With r2SCAN+U, we obtain for rubidium plutonium ruthenium oxide (RbPuRuO6) (space group Imma, No. 74) an energy above hull of 130 meV/atom and a density of 6.04 g/cm³.